- rhenium interstitial in amorphous Ru70Ta30, relaxed from the largest voids, site-averaged: DFT-r2SCAN (remark: a learned potential made the glass) Bader effective charge of Re at its stable site, positive for electron loss -0.23 e, Bader volume of Re at rest 16.4 Å^3, Re magmom, relaxed site 0 μ_B, separation of the rhenium atom from its closest neighbor in the relaxed state 2.50 angstrom
- Re on Nb's site in amorphous Ni60Nb40, mean over sites: DFT-r2SCAN (remark: a learned potential made the glass) QTAIM charge of Re -0.58 e, Bader atomic volume of Re 18.9 Å^3, μ(Re) 0 μ_B, d_min(Re–X), X = any neighbouring atom 2.61 angstrom